First-principles data

| crystal | space group | system | method | remark | result | experiment |
|---|---|---|---|---|---|---|
| orthorhombic ordered Ta0.5Nb0.5O2 | Cmmm | - | PBE | - | density of states within about 0.2 eV of the Fermi energy 0.503 states/eV per atom | - |
| orthorhombic germanium difluoride | P212121 | - | HSE06@PBE | - | theoretical bandgap energy 5.2 eV | - |
| trigonal ScGe2SbSe5 | P3m1 | - | rev-vdW-DF2 | - | orientationally averaged effective hole mass (harmonic average) 0.814 m₀ | - |
| monoclinic WMoGe2Si2 | Cm | +2.4% (010) biaxial strain | SCAN | - | V/N 15 Å³/atom | - |
| hexagonal indium monosulfide | P-6m2 | +3% (0001) biaxial strain | PET-MAD-S 1.6+D3(BJ) (machine-learned potential) | - | energy relative to the unstrained structure 14.09 meV atom⁻¹; mean biaxial stress (tension positive) 2.634 GPa | - |
| monoclinic CdHgZn3Te5 | Cm | +3% strain along [001], no Poisson relaxation | PBE+D4 | - | conduction-band effective mass 0.04 m₀ | - |
| ordered GaSe0.5S0.5 | - | sheet | HSE06@PBE | doubtful | EA 3.8 eV | - |
| In4AsP3 | P-43m | - | r²SCAN | - | G_VRH 33.19 GPa; Hill Young's modulus EH 85.17 GPa; elastic stiffness c11 94.15 GPa; elastic stiffness c12 51.11 GPa; elastic stiffness c44 44.37 GPa | - |
| wurtzite indium phosphide | P63mc | +2% (0001) biaxial strain | PET-OMAD-S+D3(BJ) (machine-learned potential) | - | lowest zone-center optical phonon frequency (negative if imaginary) 53.54 cm-1 | - |
| cubic MgAl | Fd-3m | - | MACE-MPA-0 (machine-learned potential) | - | energy per atom referenced to the R-3m atomic arrangement 12.56 meV atom⁻¹ | - |
| rutile vanadium dioxide | - | external pressure of 5 GPa | r²SCAN | - | unit-cell edge length a 4.541 Å; unit-cell edge length c 2.757 Å; mass per unit volume 4.845 g cm⁻³; average distance from each atom to its closest neighbor 1.895 Å; shortest center-to-vertex distance in the V coordination polyhedron 1.895 Å; d_max from V to its first coordination shell 1.910 Å | VO2 (C4 (rutile type), P42/mnm) at ambient pressure: density 4.65 g/cm³; VO2 (R, P42/mnm) at ambient pressure: a = 4.55, c = 2.86 Å |
| monoclinic Sc2CoIrO6 | C2/m | - | PBE | - | unit-cell edge length a 9.106 Å; b 5.365 Å; unit-cell edge length c 5.111 Å; mass per unit volume 6.849 g cm⁻³; average distance from each atom to its closest neighbor 1.966 Å; lattice parameter β (conventional cell) 121.9 ° | - |